With SevenNet-0 (machine-learned potential), we obtain for Mo6NiGa (space group Pm-3, No. 200) an E_form of -0.18 eV/atom.
With DFT-HSE06, we obtain for LaRuRhPt3 (space group Imma, No. 74) an E_form of -0.60 eV/atom.
Calculations on CaIn2PbCl6 (space group R3) with DFT-r2SCAN yield an E_form of -1.59 eV/atom.
With SevenNet-0 (machine-learned potential), we obtain for CsLaSeTe (space group R3m, No. 160) an E_form of -1.68 eV/atom.
With RPA@PBEsol, we obtain for VTaMoIr (space group F-43m) (remark: doubtful: it includes the strain energy of another functional's geometry) an E_form of -0.38 eV/atom.
Calculations on In6AlN5Sb2 (space group R3m, No. 160) with DFT-PBEsol yield an E_form of -0.01 eV/atom.
Calculations on NbWAgCu (space group Pmm2, No. 25) with DFT-r2SCAN yield an E_form of 0.44 eV/atom.
Calculations on InAl3S4 (space group P63mc, No. 186) with MACE-MPA-0+D3(BJ) (machine-learned potential) yield an E_form of -0.80 eV/atom.
With DFT-HSE06, we obtain for Co7LiCu4 (space group Pmm2) (remark: doubtful: it includes the strain energy of another functional's geometry) an E_form of 0.05 eV/atom.
Calculations on In3PbBi (space group P21/m, No. 11) with MACE-MPA-0 (machine-learned potential) (remark: doubtful) yield an E_form of 0.01 eV/atom.
Calculations on CrWP8 (space group C2) with PET-OMat-S (machine-learned potential) yield an E_form of -0.26 eV/atom.
Calculations on Zn2Hg2SSe3 (space group P3m1, No. 156) with DFT-PBEsol yield an E_form of -0.41 eV/atom.